Relaxed structures from a DFT study of CHCCHCO adsorbed on Al/Ru-terminated RuAl(110)

They can include metastable forms and reference structures, such as a clean host or a free molecule. Learned potentials proposed many of the starting structures, and made any amorphous part.

A slab (Al32C4H2ORu32), relaxed in rev-vdW-DF2 with the first 32 atoms held:
71
Lattice="10.3674 0 0 -3.4558 9.7744 0 0 0 22.5" pbc="T T F"
Ru 0.864 1.222 6
Al 3.456 1.222 6
Ru 6.048 1.222 6
Al 8.639 1.222 6
Al 0 3.665 6
Ru 2.592 3.665 6
Al 5.184 3.665 6
Ru 7.776 3.665 6
Ru -0.864 6.109 6
Al 1.728 6.109 6
Ru 4.32 6.109 6
Al 6.912 6.109 6
Al -1.728 8.553 6
Ru 0.864 8.553 6
Al 3.456 8.553 6
Ru 6.048 8.553 6
Al 0 0 8.116
Ru 2.592 0 8.116
Al 5.184 0 8.116
Ru 7.776 0 8.116
Ru -0.864 2.444 8.116
Al 1.728 2.444 8.116
Ru 4.32 2.444 8.116
Al 6.912 2.444 8.116
Al -1.728 4.887 8.116
Ru 0.864 4.887 8.116
Al 3.456 4.887 8.116
Ru 6.048 4.887 8.116
Ru -2.592 7.331 8.116
Al 0 7.331 8.116
Ru 2.592 7.331 8.116
Al 5.184 7.331 8.116
Ru 0.859 1.231 10.207
Al 3.447 1.229 10.217
Ru 6.026 1.222 10.193
Al 8.606 1.214 10.194
Al 0.009 3.674 10.197
Ru 2.593 3.673 10.208
Al 5.176 3.652 10.181
Ru -0.875 6.097 10.248
Al 1.728 6.118 10.19
Ru 4.324 6.097 10.216
Al 6.912 6.111 10.239
Al -1.719 8.554 10.206
Ru 0.866 8.554 10.211
Al 3.454 8.568 10.223
Ru 6.054 8.56 10.234
Ru 7.778 3.683 10.263
Ru -0.773 2.372 12.241
Ru 2.61 0.024 12.289
Al 5.197 0.014 12.326
Al 6.937 2.403 12.283
Ru 4.379 2.481 12.3
Ru 0.951 4.881 12.287
Al -0.033 7.336 12.331
Ru 2.532 7.314 12.29
Al 5.08 7.328 12.292
Ru 7.804 0.02 12.363
Al 1.792 2.441 12.364
Al -1.576 4.775 12.422
Al 3.502 4.896 12.358
Ru 6.038 4.933 12.406
Ru 7.75 7.322 12.384
Al -3.421 9.752 12.383
C 7.216 5.791 13.839
C 6.467 8.031 13.856
C 5.359 8.853 13.92
O 7.985 4.737 14.142
C 7.252 7.047 14.525
H 4.862 8.964 14.898
H -2.435 7.228 15.362

A slab (Al32C4H2ORu32), relaxed in rev-vdW-DF2 with the first 32 atoms held:
71
Lattice="10.3674 0 0 -3.4558 9.7744 0 0 0 22.5" pbc="T T F"
Ru 0.864 1.222 6
Al 3.456 1.222 6
Ru 6.048 1.222 6
Al 8.639 1.222 6
Al 0 3.665 6
Ru 2.592 3.665 6
Al 5.184 3.665 6
Ru 7.776 3.665 6
Ru -0.864 6.109 6
Al 1.728 6.109 6
Ru 4.32 6.109 6
Al 6.912 6.109 6
Al -1.728 8.553 6
Ru 0.864 8.553 6
Al 3.456 8.553 6
Ru 6.048 8.553 6
Al 0 0 8.116
Ru 2.592 0 8.116
Al 5.184 0 8.116
Ru 7.776 0 8.116
Ru -0.864 2.444 8.116
Al 1.728 2.444 8.116
Ru 4.32 2.444 8.116
Al 6.912 2.444 8.116
Al -1.728 4.887 8.116
Ru 0.864 4.887 8.116
Al 3.456 4.887 8.116
Ru 6.048 4.887 8.116
Ru -2.592 7.331 8.116
Al 0 7.331 8.116
Ru 2.592 7.331 8.116
Al 5.184 7.331 8.116
Ru 0.886 1.212 10.201
Al 3.465 1.222 10.21
Ru 6.048 1.217 10.207
Al 8.659 1.229 10.205
Al -0.005 3.646 10.219
Ru 2.587 3.667 10.207
Al 5.18 3.666 10.223
Ru 7.763 3.663 10.239
Ru -0.869 6.123 10.22
Al 1.729 6.111 10.204
Ru 4.329 6.098 10.21
Al -1.722 8.547 10.205
Al 3.448 8.547 10.206
Ru 0.86 8.551 10.207
Ru 6.055 8.552 10.213
Al 6.918 6.117 10.27
Ru 7.75 0.018 12.276
Al 10.349 0.017 12.303
Al 1.701 2.437 12.318
Ru 4.291 2.417 12.289
Al -1.661 4.916 12.286
Ru 0.901 4.895 12.285
Al 3.458 4.875 12.339
Al -0.001 7.332 12.349
Ru 2.566 7.331 12.304
Al 5.121 7.384 12.268
Ru -0.884 9.766 12.286
Al 1.715 9.77 12.346
Ru 9.462 2.422 12.359
Al 6.86 2.451 12.367
Ru 6.019 4.938 12.422
Ru -2.568 7.323 12.499
C 7.299 4.173 13.814
C 8.419 3.358 13.876
C 7.038 6.525 14.194
C 6.623 5.2 14.552
O 6.952 7.631 14.753
H 8.909 3.251 14.858
H 5.98 5.031 15.42

A slab (Al32C4H2ORu32), relaxed in rev-vdW-DF2 with the first 32 atoms held:
71
Lattice="10.3674 0 0 -3.4558 9.7744 0 0 0 22.5" pbc="T T F"
Ru 0.864 1.222 6
Al 3.456 1.222 6
Ru 6.048 1.222 6
Al 8.639 1.222 6
Al 0 3.665 6
Ru 2.592 3.665 6
Al 5.184 3.665 6
Ru 7.776 3.665 6
Ru -0.864 6.109 6
Al 1.728 6.109 6
Ru 4.32 6.109 6
Al 6.912 6.109 6
Al -1.728 8.553 6
Ru 0.864 8.553 6
Al 3.456 8.553 6
Ru 6.048 8.553 6
Al 0 0 8.116
Ru 2.592 0 8.116
Al 5.184 0 8.116
Ru 7.776 0 8.116
Ru -0.864 2.444 8.116
Al 1.728 2.444 8.116
Ru 4.32 2.444 8.116
Al 6.912 2.444 8.116
Al -1.728 4.887 8.116
Ru 0.864 4.887 8.116
Al 3.456 4.887 8.116
Ru 6.048 4.887 8.116
Ru -2.592 7.331 8.116
Al 0 7.331 8.116
Ru 2.592 7.331 8.116
Al 5.184 7.331 8.116
Al 3.491 1.235 10.226
Al 8.68 1.234 10.205
Ru 6.074 1.254 10.18
Al 5.191 3.687 10.209
Ru 7.787 3.664 10.201
Ru -0.898 6.071 10.153
Ru 4.285 6.139 10.221
Al 6.871 6.087 10.2
Al -1.776 8.521 10.153
Ru 0.864 8.539 10.209
Al 3.467 8.583 10.187
Ru 6.038 8.556 10.206
Ru 0.929 1.22 10.288
Ru 2.595 3.647 10.31
Al 0.031 3.676 10.26
Al 1.718 6.098 10.263
Al 5.367 0.062 12.221
Al -0.312 7.242 12.173
Ru 7.873 0.019 12.29
Ru -0.852 2.459 12.315
Al 6.931 2.457 12.344
Al 3.473 4.926 12.314
Ru 6.025 4.881 12.312
Al 8.618 4.869 12.34
Ru 7.605 7.318 12.275
Ru -0.787 9.649 12.303
Al 0.059 0.022 12.351
Ru 4.38 2.326 12.407
Al 5.078 7.316 12.351
Ru 2.54 7.45 12.419
Ru 0.86 5.091 12.484
Al 1.676 2.553 12.567
C 0.824 8.481 13.579
C 3.511 1.078 13.754
C 1.02 7.038 13.752
O 2.764 2.126 14.172
C 0.138 9.521 14.332
H 1.066 6.618 14.767
H -0.44 9.281 15.232

A slab (Al32C4H2ORu32), relaxed in rev-vdW-DF2 with the first 32 atoms held:
71
Lattice="10.3674 0 0 -3.4558 9.7744 0 0 0 22.5" pbc="T T F"
Ru 0.864 1.222 6
Al 3.456 1.222 6
Ru 6.048 1.222 6
Al 8.639 1.222 6
Al 0 3.665 6
Ru 2.592 3.665 6
Al 5.184 3.665 6
Ru 7.776 3.665 6
Ru -0.864 6.109 6
Al 1.728 6.109 6
Ru 4.32 6.109 6
Al 6.912 6.109 6
Al -1.728 8.553 6
Ru 0.864 8.553 6
Al 3.456 8.553 6
Ru 6.048 8.553 6
Al 0 0 8.116
Ru 2.592 0 8.116
Al 5.184 0 8.116
Ru 7.776 0 8.116
Ru -0.864 2.444 8.116
Al 1.728 2.444 8.116
Ru 4.32 2.444 8.116
Al 6.912 2.444 8.116
Al -1.728 4.887 8.116
Ru 0.864 4.887 8.116
Al 3.456 4.887 8.116
Ru 6.048 4.887 8.116
Ru -2.592 7.331 8.116
Al 0 7.331 8.116
Ru 2.592 7.331 8.116
Al 5.184 7.331 8.116
Ru 0.874 1.213 10.204
Ru 6.048 1.212 10.226
Al 8.639 1.237 10.232
Al 5.167 3.623 10.223
Al -0.022 3.652 10.159
Ru 2.57 3.672 10.237
Ru 7.75 3.682 10.213
Ru -0.844 6.112 10.216
Al 1.743 6.124 10.237
Ru 4.339 6.111 10.208
Al 6.931 6.14 10.21
Al -1.747 8.548 10.193
Al 3.439 8.543 10.186
Ru 0.847 8.552 10.229
Ru 6.035 8.569 10.202
Al 3.474 1.252 10.251
Al 3.557 4.878 12.208
Al 10.284 0.07 12.343
Al 1.763 2.396 12.33
Al 6.971 2.378 12.345
Ru -0.822 2.545 12.291
Ru 6.121 4.864 12.257
Al -0.012 7.333 12.323
Al 5.233 7.29 12.334
Ru -2.588 7.403 12.314
Ru -0.924 9.732 12.283
Ru 4.268 9.675 12.29
Al 5.125 0.004 12.354
Ru 0.831 4.844 12.378
Al -1.744 4.967 12.352
Ru 2.612 7.321 12.439
Ru 4.322 2.503 12.514
C 2.242 5.396 13.798
C 1.302 6.426 13.848
C 3.71 3.499 14.216
O 4.421 2.605 14.734
C 2.982 4.582 14.718
H 0.795 6.765 14.759
H 3.046 4.83 15.783

A slab (Al32C4H2ORu32), relaxed in rev-vdW-DF2 with the first 32 atoms held:
71
Lattice="10.3674 0 0 -3.4558 9.7744 0 0 0 22.5" pbc="T T F"
Ru 0.864 1.222 6
Al 3.456 1.222 6
Ru 6.048 1.222 6
Al 8.639 1.222 6
Al 0 3.665 6
Ru 2.592 3.665 6
Al 5.184 3.665 6
Ru 7.776 3.665 6
Ru -0.864 6.109 6
Al 1.728 6.109 6
Ru 4.32 6.109 6
Al 6.912 6.109 6
Al -1.728 8.553 6
Ru 0.864 8.553 6
Al 3.456 8.553 6
Ru 6.048 8.553 6
Al 0 0 8.116
Ru 2.592 0 8.116
Al 5.184 0 8.116
Ru 7.776 0 8.116
Ru -0.864 2.444 8.116
Al 1.728 2.444 8.116
Ru 4.32 2.444 8.116
Al 6.912 2.444 8.116
Al -1.728 4.887 8.116
Ru 0.864 4.887 8.116
Al 3.456 4.887 8.116
Ru 6.048 4.887 8.116
Ru -2.592 7.331 8.116
Al 0 7.331 8.116
Ru 2.592 7.331 8.116
Al 5.184 7.331 8.116
Ru 0.844 1.219 10.216
Al 3.437 1.19 10.21
Ru 6.028 1.22 10.208
Al 8.624 1.207 10.238
Ru 2.617 3.648 10.213
Al 0.021 3.678 10.159
Al 5.2 3.708 10.223
Ru 7.797 3.659 10.237
Ru -0.874 6.118 10.204
Al 1.728 6.094 10.232
Ru 4.319 6.119 10.226
Ru 0.876 8.536 10.202
Al -1.709 8.557 10.192
Al 3.473 8.562 10.186
Ru 6.065 8.553 10.229
Al 6.893 6.079 10.251
Al 6.81 2.453 12.207
Al 5.134 0.041 12.334
Ru 4.246 2.467 12.257
Ru 0.821 4.786 12.291
Al 8.604 4.935 12.33
Al 3.395 4.952 12.344
Al 0.083 7.261 12.343
Ru -2.532 7.374 12.283
Ru 2.643 7.431 12.29
Ru -0.869 9.703 12.314
Al -3.445 9.772 12.324
Ru 7.754 0.01 12.439
Al 1.743 2.363 12.351
Ru -0.832 2.488 12.378
Al 5.242 7.326 12.354
Ru 6.045 4.828 12.514
C 9.065 0.905 13.848
C 8.123 1.934 13.798
C 6.656 3.832 14.217
C 7.384 2.748 14.718
O 5.946 4.727 14.735
H 9.573 0.568 14.76
H 7.321 2.5 15.784
